| crystal | symmetry | theory | computed blueshift of the absorption onset from the bandgap [eV] | direct absorption edge (α = 10 μm⁻¹) [eV] | linear absorption coefficient (direct transitions, 589 nm) [per μm] | ideal solar cell efficiency for a 0.5 μm thick absorber with direct absorption only [%] |
|---|---|---|---|---|---|---|
| O10 Ru3 Sr2 | P-1, No. 2 | r²SCAN shifted to the HSE06 gap | 0.02 | 1.23 | 23 | 32.4 |
| Ba2 Se1 Te1 | R-3m, No. 166 | r²SCAN+rVV10 shifted to the HSE06 gap | 0.37 | 3.00 | 0.00 | 6.6 |
| AuSbS2 | C2/c | r²SCAN+rVV10 shifted to the HSE06 gap | 0.63 | 2.88 | 0.40 | 14.6 |
| S2 Ti1 | P63mc, No. 186 | r²SCAN+rVV10 shifted to the HSE06 gap | 0.42 | 1.24 | 25 | 17.1 |
| AuAlO2 | R-3m | r²SCAN shifted to the HSE06 gap | 0.97 | 2.76 | 0.00 | 5.0 |
| C10H12Cl2O4 | P21/c, No. 14 | r²SCAN+rVV10 shifted to the HSE06 gap | 0.00 | 3.52 | 0.00 | 1.2 |
| Ga1 Se2 | P-1, No. 2 | r²SCAN+rVV10 shifted to the HSE06 gap | 0.26 | 3.33 | 2.1 | 24.6 |
| Co1 Cs2 I5 | I4mm, No. 107 | r²SCAN+U+rVV10 shifted to the HSE06 gap | 0.06 | 0.62 | 4.3 | 9.6 |